Relaxed structures from a DFT study of interstitial O near the interface of amorphous HfO2 on amorphous InGaZnO4

They can include metastable forms and reference structures, such as a clean host or a free molecule. Learned potentials proposed many of the starting structures, and made any amorphous part.

A periodic cell (Ga40Hf80In40O321Zn40, charge -1, net moment 1 μB), relaxed in HSE06:
521
Lattice="11 11 0 -11 11 0 0 0 26.3517" pbc="T T T"
O 6.108 8.406 0.108
O -4.927 8.461 0.076
O -3.05 12.126 0.067
O 7.925 12.116 0.073
In -9.278 9.326 0.234
In 1.722 9.443 0.27
O 4.362 5.785 0.443
O 4.368 16.781 0.365
O 5.176 11.077 0.491
O -5.824 11.166 0.484
O -7.543 8.328 0.64
Ga 0.913 4.299 0.702
O 3.447 8.376 0.671
Ga 0.846 15.316 0.705
O -0.638 16.573 0.819
In -1.364 2.133 0.914
O -0.511 5.675 0.897
Zn 5.19 13.025 0.91
In -1.318 13.054 0.977
O 0.216 8.072 1.11
Zn -5.757 13.095 1.05
O 0.208 18.947 1.115
O -3.335 9.843 1.496
O 7.697 9.82 1.529
O -3.768 5.461 1.636
Zn -3.996 7.536 1.555
Zn 6.952 7.519 1.653
O -3.811 16.425 1.702
In -6.138 9.625 1.791
O -10.265 10.295 1.839
In -1.289 9.587 1.871
In -9.094 12.027 1.903
O 1.849 16.397 1.904
In -1.286 20.486 1.857
O 0.729 2.783 1.951
O 1.864 5.278 1.989
In 4.772 9.685 1.952
O 0.792 10.358 1.983
O 0.776 13.821 2.005
Zn 7.33 11.646 2.056
Zn -3.709 11.668 2.064
In 3.672 17.678 2.14
Ga -1.975 5.547 2.196
In 3.655 6.63 2.195
O -7.359 13.169 2.239
Ga -1.981 16.479 2.184
Ga 0.62 6.698 2.335
O -2.184 7.489 2.26
O 3.695 13.195 2.263
O -2.209 18.431 2.297
In 1.968 12.061 2.394
O 6.467 13.411 2.386
O -4.393 13.465 2.453
Ga 0.672 17.761 2.468
O -1.73 3.7 2.56
O -1.742 14.638 2.639
O -5.605 7.83 2.742
O -1.705 11.799 2.673
O 9.264 11.937 2.697
O 5.327 7.828 2.821
O -7.803 10.444 2.825
Zn 2.99 14.903 2.766
Zn 6.321 15.305 2.947
Zn 3.017 3.804 2.963
O 1.986 7.675 3.039
O 3.15 10.388 3.025
Zn -4.791 15.289 3.013
O 2 18.836 3.093
O 4.549 16.028 3.26
O -5.147 10.888 3.381
O 5.889 10.948 3.422
O 4.492 4.998 3.513
Ga 1.634 9.397 3.536
O -0.537 5.936 3.602
Ga -9.384 9.611 3.571
O -0.523 16.899 3.601
Zn -6.776 11.93 3.727
Zn 5.062 12.701 3.681
In 0.151 3.879 3.752
In 0.143 14.814 3.831
O -0.69 9.296 3.917
Zn 8.37 13.475 3.921
Zn -2.845 13.55 3.949
O -0.676 20.256 3.91
O -9.8 11.575 4.107
O 1.152 11.936 4.358
O -3.325 6.113 4.509
In -1.866 7.635 4.5
O 2.072 15.032 4.514
In -1.914 18.567 4.499
O 2.006 4.009 4.62
In 10.178 11.31 4.596
In -0.835 11.353 4.624
O -3.416 17.033 4.564
In -5.178 7.296 4.718
In 5.691 7.344 4.846
Ga -4.168 10.447 4.835
O 6.973 14.501 4.783
O 7.32 8.689 4.89
Ga 6.859 10.417 4.87
O 3.725 17.879 4.887
O -3.684 8.735 4.971
O 3.577 6.981 5.087
O -4.288 14.352 5.089
O -0.783 2.687 5.152
O 8.2 11.727 5.228
O -0.931 13.749 5.221
O 4.792 13.913 5.164
O -2.849 11.736 5.25
O 1.812 9.316 5.376
O -8.99 9.388 5.442
O -7.286 12.64 5.424
In 3.79 15.857 5.371
In 3.552 5.002 5.596
Ga -3.708 4.913 5.866
Ga -3.814 15.906 5.948
In -9.026 11.61 6.096
Zn -5.635 13.224 6.083
Ga 2.999 18.992 6.102
O -5.324 5.713 6.256
O -5.042 11.107 6.334
In 1.836 11.347 6.252
O 5.571 5.702 6.364
Ga 2.946 8.175 6.367
O 6.087 11.025 6.388
O -1.068 18.457 6.438
O -1.176 7.46 6.482
O -0.085 21.714 6.5
O 4.825 8.593 6.634
O -0.21 10.656 6.554
O -6.267 8.494 6.705
Zn 0.387 19.752 6.744
Zn 0.284 8.701 6.836
Ga -0.412 3.041 6.928
O 3.646 11.991 6.928
Ga 7.561 12.042 7.041
Ga -0.451 14.016 6.976
Ga -3.34 11.987 7.11
Zn 4.578 13.607 7.12
O 1.851 18.315 7.344
O -2.724 4.912 7.421
O 1.696 7.322 7.429
Ga -6.172 10.166 7.448
Ga 4.641 10.387 7.374
O 0.087 15.712 7.44
O -2.686 15.907 7.421
O 0.014 4.727 7.495
O 3.481 15.363 7.498
O 0.948 1.906 7.594
O 3.251 4.468 7.587
Ga -1.276 6.068 7.619
Ga -1.213 17.057 7.575
O -1.869 2.191 7.732
Zn -5.49 6.974 7.727
O 2.811 9.797 7.655
O -7.919 10.699 7.689
O 0.837 12.836 7.688
O -4.61 13.259 7.731
Zn 5.441 7.105 7.757
O -1.9 13.163 7.799
O 6.408 13.362 7.753
Zn 1.827 16.477 7.978
Zn 1.696 5.547 8.145
O -2.658 10.621 8.146
O 8.322 10.712 8.141
In 10.292 11.379 8.399
In -0.71 11.361 8.501
O -3.886 7.293 8.735
O 7.103 7.332 8.7
O 0.551 20.492 8.796
In -3.226 3.452 8.94
O 0.393 9.486 8.912
In -3.266 14.462 8.932
O -5.35 10.407 9.045
O 5.501 10.416 9.028
Zn 2.052 13.1 9.122
Zn 1.981 2.247 9.16
Ga 4.193 4.521 9.24
In 7.393 9.268 9.212
Ga -8.688 9.985 9.235
O 4.447 17.429 9.24
O 4.446 6.427 9.27
In -3.555 9.203 9.303
O -0.804 17.639 9.325
O -0.885 6.643 9.38
Ga 2.221 9.739 9.379
Ga 4.183 15.532 9.361
Zn 5.52 12.319 9.531
Zn -5.553 12.378 9.463
O 3.94 13.642 9.508
O -7.109 13.679 9.569
O -7.448 8.884 10.004
O -4.936 15.486 9.998
Ga -0.173 19.309 10.032
Ga -0.27 8.287 10.127
O 6.051 15.487 10.065
O 2.382 16.312 10.055
O 2.353 5.364 10.168
O 3.558 8.817 10.217
O 2.155 11.356 10.214
O -8.875 11.453 10.268
O 7.169 12.942 10.316
O -3.883 12.952 10.306
O 10.09 11.907 10.372
In 6.29 6.613 10.537
O -0.976 11.934 10.46
Ga 3.083 18.108 10.511
O -1.79 20.027 10.547
In -4.736 6.605 10.574
Ga 3.119 7.057 10.617
O -2.059 14.947 10.615
O -2.088 3.948 10.672
O -1.863 9.038 10.67
Ga -1.465 5.664 10.84
Ga -1.409 16.66 10.779
O 1.404 13.648 10.936
O 1.325 2.733 10.959
O 1.321 18.841 11.034
O 1.279 7.893 11.06
O -4.63 8.764 11.113
O 6.449 8.803 11.078
Ga -6.193 9.824 11.112
Ga 4.858 9.824 11.15
O -6.014 11.641 11.322
In -2.756 11.64 11.388
O 5.034 11.651 11.389
In 8.344 11.659 11.367
Zn -10.375 11.609 11.548
Zn 0.636 11.627 11.532
In -7.653 12.836 11.571
In 3.371 12.8 11.572
Ga 1.683 15.33 11.601
O -2.861 17.416 11.599
Ga 1.659 4.377 11.674
O -2.898 6.437 11.668
Zn -4.257 14.352 11.699
Zn 6.78 14.36 11.719
O -6.533 6.701 11.85
O -0.062 5.189 11.923
O 4.544 6.688 11.897
O -0.021 16.127 11.867
O 3.502 14.894 12.078
O 3.444 3.882 12.211
In -1.172 3.236 12.521
In -1.209 14.207 12.46
In -2.444 19.44 12.481
In -2.483 8.457 12.61
O 0.266 9.969 12.554
O 0.27 20.938 12.551
O -6.869 9.38 12.788
Ga 4.451 5.184 12.906
Ga 1.007 8.332 12.947
O 4.259 9.413 12.864
O -3.098 13.158 12.904
O 7.92 13.157 12.911
Ga 4.424 16.204 12.887
Ga 1.019 19.307 12.926
O -3.037 10.503 13.041
O 8.111 10.498 13.012
O -0.247 1.552 13.194
O -0.218 12.593 13.204
O -4.827 15.504 13.164
O 6.15 15.522 13.174
O -8.4 12.014 13.317
O 2.62 12.007 13.324
O -0.637 18.443 13.292
O 1.971 6.706 13.427
O -0.658 7.5 13.366
O 1.985 17.71 13.433
Zn -5.529 8.284 13.491
O 1.114 3.915 13.607
Zn 5.549 8.272 13.556
O 1.225 14.929 13.57
Zn -3.299 5.802 13.741
Zn -3.248 16.793 13.7
O 7.251 7.636 13.827
O -3.841 7.64 13.879
Zn 10.244 10.707 13.938
O -1.65 4.622 14.012
Zn -0.673 10.751 13.973
O -1.609 15.595 13.972
Hf 0.193 5.741 14.133
Hf 0.223 16.711 14.097
Zn -7.794 10.323 14.151
Zn 3.256 10.331 14.172
Hf 1.409 2.112 14.476
Hf 1.437 13.142 14.462
Hf -3.588 11.965 14.639
Hf 7.411 11.973 14.633
O 4.246 5.516 14.727
O 1.825 8.862 14.73
O 4.224 16.515 14.707
O 1.799 19.852 14.747
O -5.354 13.265 15.103
O 5.649 13.262 15.094
Hf 2.971 7.154 15.249
O -6.313 8.216 15.335
Hf 2.96 18.154 15.255
O 4.716 8.194 15.368
O -2.019 10.898 15.368
O 8.947 10.886 15.391
Hf -5.335 15.245 15.416
Hf 5.638 15.242 15.411
O -10.348 11.319 15.508
O 0.675 11.327 15.513
O -3.649 16.189 15.645
O -3.684 5.198 15.698
O -4.919 10.832 15.732
O 6.077 10.829 15.726
O -2.557 13.362 15.716
O 8.423 13.359 15.718
O 1.629 5.69 15.805
O -8.14 13.613 15.848
O 2.887 13.624 15.848
O 1.64 16.669 15.809
O 0.076 2.791 15.937
O -0.814 6.017 15.922
O 0.11 13.802 15.928
O -0.796 17.012 15.882
O -7.673 10.747 16.05
O 3.333 10.742 16.073
Hf -1.824 4.269 16.204
Hf -1.818 15.279 16.185
Hf -6.48 12.255 16.54
Hf 4.524 12.259 16.542
Hf -1.011 1.154 16.567
Hf -0.992 12.171 16.566
Hf -9.698 9.742 16.718
Hf 1.316 9.746 16.721
Hf -5.16 9.03 16.773
Hf 5.851 9.041 16.8
O -3.479 8.05 16.933
O 7.519 8.033 16.951
O 2.404 7.866 17.124
O -0.191 8.265 17.13
O 2.39 18.86 17.133
O -0.205 19.258 17.131
O 5.363 15.29 17.344
Hf 0.6 6.417 17.441
O -5.59 15.314 17.354
Hf 0.59 17.41 17.424
Hf 1.765 3.352 17.485
Hf 1.771 14.357 17.479
O -0.113 4.343 17.649
O -0.114 15.347 17.643
O -0.507 10.614 17.8
O 10.491 10.607 17.804
O -5.897 7.417 17.916
O 5.108 7.427 17.945
O -2.683 15.637 17.949
O -2.691 4.613 17.968
O -5.136 12.487 18.041
O 5.86 12.484 18.042
Hf -1.951 8.759 18.135
Hf -1.953 19.755 18.148
Hf -4.243 6.11 18.15
Hf -4.246 17.121 18.179
O -1.659 1.973 18.295
O -1.661 12.979 18.292
O -7.515 13.29 18.256
O 3.473 13.28 18.263
O -8.741 10.271 18.351
O 2.252 10.27 18.36
O 2.109 5.154 18.539
O -5.895 9.94 18.497
O 5.102 9.946 18.515
O 7.958 10.402 18.547
O 2.103 16.156 18.539
O -3.029 10.407 18.55
O 1.045 1.993 18.671
O 1.033 12.997 18.661
Hf -7.449 8.516 19.012
Hf 3.551 8.516 19.018
O -2.86 7.186 19.194
Hf -5.766 14.223 19.163
Hf 5.222 14.219 19.157
O -2.864 18.199 19.228
Hf -1.156 3.762 19.302
O -0.396 6.144 19.315
Hf -1.155 14.765 19.295
O -0.404 17.157 19.311
Hf -1.297 11.413 19.638
Hf 9.695 11.402 19.642
O -5.144 5.294 19.698
O 1.682 7.777 19.68
Hf -4.665 11.264 19.736
Hf 6.328 11.267 19.747
Hf -8.423 11.85 19.685
Hf 2.562 11.849 19.695
O -5.151 16.306 19.719
O 1.679 18.793 19.694
O -1.002 8.987 19.954
O -1.005 20.029 19.961
O -4.146 13.523 20.184
O 6.846 13.513 20.174
Hf 1.394 5.776 20.369
O -6.422 12.286 20.363
O 4.567 12.288 20.369
Hf 1.386 16.786 20.358
O -2.341 4.769 20.534
O -2.357 15.764 20.515
O -6.725 7.609 20.648
O -7.979 9.94 20.608
O 3.019 9.932 20.608
O -10.449 11.184 20.611
O 0.551 11.17 20.605
O -1.262 2.185 20.735
O 0.436 4.043 20.715
O 4.268 7.607 20.66
O -1.253 13.192 20.733
O 0.419 15.062 20.729
O -6.817 14.835 20.793
O 4.18 14.842 20.79
Hf -1.725 6.682 20.905
O -2.87 11.185 20.906
O 8.122 11.179 20.911
Hf -1.734 17.656 20.923
Hf 0.814 9.128 21.03
Hf 0.81 20.141 21.034
O -4.986 9.931 21.419
O 6.014 9.925 21.428
O -8.702 13.004 21.384
O 2.28 13.013 21.391
Hf 4.686 5.731 21.6
Hf 4.683 16.739 21.588
Hf -3.474 3.571 21.737
O 0.181 7.038 21.733
O 0.165 18.043 21.735
O -3.061 7.842 21.846
Hf -3.446 14.563 21.757
Hf 0.405 2.24 21.862
Hf 0.395 13.263 21.898
O -3.043 18.826 21.883
O 2.56 5.937 21.978
O 2.554 16.949 21.965
Hf -6.791 9.246 22.245
Hf 4.217 9.223 22.241
O -4.474 5.239 22.277
Hf -6.848 13.338 22.32
Hf 4.141 13.347 22.32
O -4.477 16.219 22.291
Hf -3.073 9.787 22.372
Hf 7.927 9.782 22.385
O 2.1 8.701 22.589
O -0.909 9.564 22.55
O 2.094 19.706 22.591
O -0.908 20.571 22.569
O -2.029 5.656 22.836
O -6.908 11.242 22.834
O 4.066 11.238 22.824
O -2.051 16.596 22.846
O 6.182 13.444 22.89
O -4.805 13.452 22.901
O -5.896 7.413 23.071
O 5.124 7.389 23.067
O -2.248 2.906 23.203
O 4.165 4.292 23.212
O -2.21 13.851 23.204
O 4.162 15.31 23.197
O 0.622 0.825 23.441
Hf 1.563 6.98 23.445
Hf 1.542 17.981 23.43
O 0.428 3.401 23.51
O 0.612 11.833 23.462
O 0.45 14.403 23.544
Hf -3.72 6.752 23.554
Hf -3.76 17.741 23.569
O -2.469 11.126 24.01
O 8.534 11.146 23.999
O -3.73 8.793 24.09
O 7.25 8.806 24.099
Hf -1.289 4.445 24.311
O -7.739 13.099 24.272
O 3.286 13.131 24.288
Hf -1.273 15.406 24.316
Hf -0.576 10.412 24.36
Hf 10.411 10.431 24.37
O -7.015 9.297 24.481
O 4.022 9.271 24.456
O 0.122 6.043 24.574
O -4.854 11.35 24.603
O 6.148 11.352 24.621
Hf -3.618 13.004 24.562
Hf 7.375 12.999 24.552
O 0.103 17.033 24.566
O 2.984 6.376 24.69
O 2.97 17.372 24.66
Hf 4.142 11.237 24.844
O -5.068 5.898 24.87
O 0.644 8.656 24.884
Hf -6.854 11.262 24.875
O -5.124 16.872 24.902
O 0.629 19.644 24.884
Hf 1.222 2.078 24.977
Hf 1.249 13.008 25.047
Hf 4.021 4.411 25.172
O -2.452 6.398 25.229
Hf 3.97 15.392 25.157
O -2.51 17.433 25.228
Hf -6.393 7.453 25.285
Hf 4.596 7.478 25.358
O -2.78 3.665 25.508
O -2.818 14.703 25.456
O 5.544 14.147 25.741
Hf -0.801 7.323 25.837
Hf 7.281 10.026 25.805
Hf -3.686 10.056 25.771
O -5.462 14.135 25.79
Hf -0.836 18.277 25.837
O -0.18 0.825 25.901
O -0.261 3.372 25.913
O -1.686 9.262 25.865
O -0.158 11.719 25.946
O -0.282 14.267 25.938
O -1.679 20.265 25.882
O 2.282 3.692 25.972
O 2.407 11.365 26.014
O 2.243 14.703 25.992
O -8.609 11.382 26.116
Zn -4.184 4.81 26.222
Zn -4.172 15.829 26.259
